We ran r2SCAN+rVV10//rev-vdW-DF2 on HCOO(a) → HCO(a) + O(a) on the Ru(0001) facet (remark: the same calculation in rev-vdW-DF2 missed its lab check) and found that its activation barrier from the adsorbed reactant is 0.94 eV. When an O atom (bonded to 3 In; 3.46 Å from the defect) at interstitial H (charge +1; as a hydroxyl; nearest metals Zn at 2.5 Å, In at 2.7 Å, Zn at 2.7 Å, In at 2.8 Å and Zn at 2.8 Å) in amorphous In-Ga-Zn oxide (In:Ga:Zn = 3:1:1) is calculated with r2SCAN (remark: not checked against measurements; a learned potential made the glass; without the cell's charged background, about 0.2 eV higher per unit of positive charge; with the core hole its sign may differ), the initial-state O 1s binding-energy shift (relative to its element's mean in the defect-free film) is -0.41 eV and the initial-state O 1s binding-energy shift (relative to the same atom without the defect) is 0.08 eV. We ran ωB97M-V//ωB97X-D3(BJ) on gaseous SiHEt (name: ethylhydridosilicon) and found that its ground-state spin multiplicity is 1. When the gas-phase reaction ZnH(OEt) → Zn(OEt) + H is calculated with a collision-limit estimate on PBE0-D3(BJ) (remark: not checked against measurements), the log10 of an upper bound on the high-pressure rate constant in s⁻¹ (200 °C) is -19.2, the log10 of an upper bound on the high-pressure rate constant in s⁻¹ (300 °C) is -13.0 and the log10 of an upper bound on the high-pressure rate constant in s⁻¹ (400 °C) is -8.6. We ran B2GP-PLYP-D3(BJ)//ωB97X-D3(BJ) on gaseous InHCl2 (name: dichlorohydridoindium) (remark: not checked against measurements) and found that its vertical ionization energy is 11.36 eV, its adiabatic ionization energy is 10.50 eV, its vertical electron affinity is 0.40 eV, its adiabatic electron affinity is 1.70 eV and its anion vertical detachment energy is 2.75 eV. We ran ωB97M-V without VV10//ωB97X-D3(BJ) on gaseous Si(NMe2)3(OH) (name: tris(dimethylamino)(hydroxy)silane) and found that its dipole moment is 1.24 D. When an O atom (bonded to 2 In and 1 Ga; 3.50 Å from the defect) at an O vacancy (charge 0; the missing O was bonded to 3 In and 1 Zn; nearest metals In at 1.5 Å, In at 2.0 Å, Zn at 2.8 Å, In at 2.8 Å and In at 3.3 Å) in low-density a-InGaZnO₄ model with ρ = 5.24 g·cm⁻³ is calculated with r2SCAN (remark: not checked against measurements; a learned potential made the glass; with the core hole its sign may differ), the initial-state O 1s binding-energy shift (relative to its element's mean in the defect-free film) is 0.19 eV and the initial-state O 1s binding-energy shift (relative to the same atom without the defect) is -0.05 eV. When the reaction [C6H6N]* + Ru(C6H6)(chd) → [C6H6N]Ru(C6H6)* + chd (Ru(C6H6)(chd) = (benzene)(1,3-cyclohexadiene)ruthenium) at a full inhibitor layer of aniline (bound by aniline → C6H6N* + ½ H2; 4.5 per nm²), less one molecule per cell, on bare TiN(100) (1.78 nm² cell) is calculated with optB88-vdW//r2SCAN+rVV10 (remark: not checked against measurements; a spectator ligand has slipped on or left its metal; the separated products may be too high), the reaction energy (from the separated reactants to the separated products) is 1.06 eV. When the gas-phase dissociative ionization e⁻ + TeH(SH) → Te(SH)⁺ + H + 2 e⁻ is calculated with PBE0-D3(BJ)//ωB97X-D3(BJ) (remark: not checked against measurements; a ground state's spin is unsure), the thermochemical threshold energy at 0 K is 10.99 eV. When O diffusion in fcc Al (bulk) is calculated with RPBE (remark: the same calculation in r2SCAN missed its lab check), the activation energy including any defect formation is 1.01 eV. When Wᵢ in baddeleyite-type HfO₂ (-1 charge state, S = 1/2, symmetry close to C1) is calculated with r2SCAN on HSE06 geometries, the net spin on all the Hf atoms is 0.06 electrons, the net spin on all the O atoms is 0.26 electrons and the net spin on all the W atoms is 0.68 electrons. When dissociation of adsorbed N₂H₄ into 2 adsorbed NH₂ on Mo(110) at a Br precoverage of 6.2 nm⁻² (slab cell with a surface area of 1.12 nm²) is calculated with harmonic transition-state theory on rev-vdW-DF2 (remark: this method missed its lab check on clean surfaces' barriers; any barrier to entering the layer is left out), the log10 of the reaction probability per collision from the gas (300 °C, if the layer doesn't block it) is 0.0.